At the r2SCAN+rVV10 level, the reaction O-Hf(NEtMe)(OH)2* + H2O → O-Hf(OH)3* + HNEtMe (co-reactant's ligand exchange; following O-H* + Hf(NEtMe)4 → O-Hf(NEtMe)3* + HNEtMe and then O-Hf(NEtMe)3* + H2O → O-Hf(NEtMe)2(OH)* + HNEtMe and then O-Hf(NEtMe)2(OH)* + H2O → O-Hf(NEtMe)(OH)2* + HNEtMe; the grafted Hf is bonded to one O and one OH of the surface) on α-cristobalite SiO2(101) with 4.9 single silanols per nm² (1.63 nm² cell) (remark: not checked against measurements) shows an E_ads before reaction (negative = bound) of -0.76 eV, an energy change on going from the separated reactants to the separated products of -0.56 eV, a reaction energy from separated reactants to adsorbed products, before desorption of -1.67 eV and an E_des of the gaseous product of 1.10 eV. According to HSE06-D3(BJ)//r2SCAN+rVV10, the reaction Si2H6(g) + H* → SiH3* + SiH4(g) (exchange with a surface group; the molecule's Si atom gives one of its own H atoms to the leaving group, and takes the surface's) at a surface Si atom on H-covered Si(001)-2×1, strained by −3.0% in its plane (2.22 nm² cell) (remark: not checked against measurements) has an E_ads before reaction (negative = bound) of -0.49 eV, an energy change on going from the separated reactants to the separated products of -0.38 eV, a reaction energy from separated reactants to adsorbed products, before desorption of -0.60 eV and an E_des of the gaseous product of 0.22 eV. At the RPBE//r2SCAN+rVV10 level, the reaction SiCl2(g) → SiCl2* (addition to dangling bonds; the Si atom bridges the two sites) at the two atoms of one dimer (bare Ge and bare Ge) on otherwise Cl-covered Si(001)-2×1 (2.36 nm² cell) (remark: not checked against measurements; one of the step's bonds has already formed) shows an E_ads before reaction (negative = bound) of -0.45 eV.